Calculated properties

B₂CoNi (Amm2) by RPA@r2SCAN → enthalpy of mixing ΔH_mix from the Cmcm end members CoB and NiB 0.190 meV per atom